Calculated properties

r2SCAN predicts that ScInC3N6 (Cm) has an average distance from the In site to its 7 nearest neighbors of 2.351 angstrom.